| Compound | Space group | Case | Theory | Remark | Result |
|---|---|---|---|---|---|
| O vacancy near the interface of HfO2/SiO2 on Si(001) (model 2) | - | 0.8 Å into the amorphous SiO2 from interface 1, the upper (001) face of Si against SiO2 | r2SCAN meta-GGA | one site in one model; shallow levels aren't counted | Fermi-level-independent charge state within the band gap of Si 0.00 e |
| N dopant at the O site of amorphous Ga-Zn-O with cation ratio Ga:Zn = 2:1 | - | at an O site originally bonded to Ga at 1.94 Å, Zn at 1.97 Å, Zn at 1.98 Å, Ga at 2.13 Å, Fermi level at the conduction band minimum, against ½N2 and ½O2 | DD-PBE0 | a learned potential made the glass; not checked against measurements, and a related check on crystals missed; one site in one model; includes a lasting rearrangement of the glass | defect formation energy, q = +1 6.78 eV |
| the reaction MoH2Cp2* → MoH2(Cp)* + (Cp)* on Mo(111) | - | - | r²SCAN+rVV10//rev-vdW-DF2 | this method puts whole depositions too far uphill; an adsorbate's ring lies on the surface, and has nearly left its metal | reaction energy for separately adsorbed reactants and products -0.51 eV |
| m-ZrO2(-111) (clean) | - | reaction ZnEt* → Zn* + Et* (further dissociation; following ZnEt2 → ZnEt* + Et*; the grafted Zn is bonded to one O of the surface), 1.33 nm² cell | transition-state theory on rev-vdW-DF2//r²SCAN+rVV10 | not checked against measurements; the saddle may be that of another motion | log10[k(100 °C)/s⁻¹] -18.2; log10[k(200 °C)/s⁻¹] -11.8; log10[k(300 °C)/s⁻¹] -7.7; log10[k(400 °C)/s⁻¹] -4.8 |
| ferroelectric orthorhombic HfO2 | - | Ti-for-Hf substitution (Ti_{Hf}), charge -2, spin 1, about C1 symmetry, nucleus: Hf with 7 O at 2.04 to 2.23 Å, 3.88 Å from the atom with the most spin | DD-PBE0 on HSE06 geometries | hardly checked against measurements for such a metal; the electron may be partly the host's own; the isotropic part lacks core polarization | Hf-177 isotropic HFCC 2.16 MHz; ¹⁷⁷Hf anisotropic hyperfine parameter b (A∥ = a + 2b) 0.13 MHz |
| Mo3Si | Pm-3n | Re-for-Mo substitution (Re_{Mo}) | PBEsol on r²SCAN geometries | not checked against measurements | solution energy of Re relative to bulk Re and bulk Mo 0.48 eV |
| O interstitial near the amorphous HfO2/monolayer WS2 interface | - | 0.1 Å into the monolayer WS2 from interface 1, bonded to 1 S at charge 0, bonded to 1 H + 1 Hf at charge -2, Fermi level at the VBM of monolayer WS2, against O2 molecules | HISS | one site in one model; the defect moves or rebonds away from this site; not checked against measurements | formation energy (q = -2) 1.78 eV |
| thermal ALD of W on W(110) from WOCl4, then CO | - | doses: 10 Pa for 2 s then 100 Pa for 10 s, with 5 s purges | a mean-field microkinetic model on r²SCAN+rVV10//rev-vdW-DF2 (worse than guessing on published processes) | this model missed its lab check; no growth of W, with solid WCl3 favoured; that may be false, as this functional puts deposition too far uphill | net growth per cycle of tungsten at a deposition temperature of 200 °C 0.00 atoms/nm² |